DFT results

| Compound | Space group | System | Theory | Remark | Result |
|---|---|---|---|---|---|
| Hf2IrPd | Cmcm | - | HSE | - | calculated E_gap 0.00 eV |
| Al5Co4Pd | P4/mmm | (110)-oriented surface, 6.0 Å thick layer | HISS | doubtful: it includes the strain energy of another functional's geometry | surface energy γ 1.25 J m⁻² |
| MoSiV | P-62m | - | MACE-MPA-0 (machine-learned potential) | - | ΔEf -0.40 eV/atom |
| Co3Fe2Ni2 | R3m | - | GGA-PBEsol | - | calculated E_gap 0.00 eV |